Computed values

RPBE predicts that ZrNb₃ (010) [Cmmm] (9.6 Å slab) (remark: doubtful: it includes the strain energy of another functional's geometry) has a surface energy γ of 1.7 J/m^2.
DFT (r2SCAN) predicts that D023 ZrAl₃ (100) (10.0 Å slab) has a surface energy γ of 1.8 J/m^2.
DFT-PBE predicts that zinc blende CuCl (110) [F4̄3m] (9.4 Å slab) (remark: doubtful: it includes the strain energy of another functional's geometry) has a surface energy γ of 0.0 J/m^2.
DFT-PBE gives the (11-20) surface of Ti2CN [R-3m] (9.0 Å film) (remark: doubtful: it includes the strain energy of another functional's geometry) a surface energy γ of 3.2 J/m^2.